## InGaZnO4 (P2/m), Sn on In's site next to a vacancy of Zn, Ga and Zn ordered in rows, charge 0, spin 1/2, on the In site with 6 O at a mean 2.19 Å, about C1 symmetry, nucleus: In with 6 O at 2.13 to 2.24 Å, 3.3 Å from the atom with the most spin
DFT-HSE06 results
remark: this charge is never the stable one
quadrupole coupling eQVzz/h of ¹¹⁵In: 203 MHz
field-gradient asymmetry η: 0.82
net spin on the atom (in its Voronoi cell): -0.001 electrons
net p spin on the atom (in its PAW sphere): -0.001 electrons

## cubic In2O3, N_O-Si_In pair, charge +3, spin 1/2, on the In site with 6 O at a mean 2.19 Å, about C1 symmetry, nucleus: In with 6 O at 2.11 to 2.35 Å, 3.22 Å from the atom with the most spin
PBEsol on HSE06 geometries results
quadrupole coupling eQVzz/h of ¹¹⁵In: 227 MHz
net spin on the atom (in its Voronoi cell): 0.008 electrons